{"compound": "gaseous ZrCl2(OMe)2⁺", "system": "doublet, cation of: dichlorodimethoxozirconium", "method": "ωB97X-D3(BJ)", "O-Zr-O angle [degrees]": 104}